Calculations on a nearest-neighbor Si_B–Si_B pair in zinc-blende BN (charge +1, spin 1/2, about C2v symmetry, nucleus: N with 2 B at 1.52 Å and 2 Si at 1.71 Å, 1.71 Å from the atom with the most spin) with hybrid DFT (HSE06) yield a ¹⁴N A-tensor eigenvalue of smallest magnitude of 36.1 MHz, a principal component of A(¹⁴N) with the second-largest magnitude of 36.6 MHz, a largest-magnitude principal value of the ¹⁴N hyperfine tensor of 49.4 MHz and a core spin-polarisation contribution to the ¹⁴N Fermi contact term of -3.33 MHz.